{"compound": "Al8Hf", "space_group": "No. 139", "method": "LDA+SOC", "atomic volume [Å³/atom]": 16.2}
{"compound": "tristrontium tungstate", "space_group": "No. 12", "system": "ε_biax = +1% in the (010) plane", "method": "DFT (r2SCAN)", "hole effective mass (harmonic mean over directions) [m_0]": 2.438, "ΔE vs. the undeformed cell [meV/atom]": 1.831, "mean in-plane stress (negative in compression) [GPa]": 2.127}
{"compound": "CuPdLa2Sb2O2", "space_group": "No. 115", "method": "DFT (r2SCAN)", "atomic volume [Å³/atom]": 20.4}
{"compound": "Cd3HgSe2Te2", "space_group": "No. 156", "method": "DFT (PBEsol)", "atomic volume [Å³/atom]": 31.3}